{"formula": "Ga3AlN4", "sg": "I-42m", "case": "-1.5% uniaxial strain along [001]", "xc": "HSE06+BSE", "refractive index at 589 nm with excitons": 2.348}
{"formula": "Ba2 Bi1 O6 Ta1", "sg": "C2/m", "case": "uniaxial strain ε = -2% along [001]", "xc": "HSE06+BSE", "refractive index at 589 nm with excitons": 2.449}
{"formula": "LiNbO3-type ZnSnO3", "sg": "R3c", "case": "+2.25% uniaxial strain along [0001]", "xc": "HSE06+BSE", "refractive index at 589 nm with excitons": 2.113}
{"formula": "Ca1 Cl2 I2 Rb2", "sg": "I4/mmm", "xc": "HSE06+BSE", "refractive index at 589 nm with excitons": 1.916}